Simulation summary

* cubic yttria (Ia-3, No. 206), aluminum substituting for yttrium (AlY), charge 0, on the Y site with 6 O at 2.25 to 2.33 Å, atom: Y with 6 O at 2.22 to 2.45 Å, 3.9 Å from the defect: PBEsol ΔSCF on r²SCAN geometries (remark: such values missed their lab check, which had only other elements) Y 3d core-level shift relative to the same site in the perfect crystal 0.27 eV, Y 3d XPS chemical shift vs. the mean of all yttrium sites in the defect-free crystal 0.25 eV
* amorphous Y2O3 on amorphous SiO2, Y atom (bonded to 6 O at 2.14 to 2.45 Å; 3.6 Å into the amorphous Y2O3 from the interface) in a stack: r²SCAN ΔSCF on HSE06 geometries (remark: atoms' shifts narrowly missed their lab check; one small model of the interface) Y 3d core-level shift with respect to the mean binding energy in the a-Y2O3 interior 0.23 eV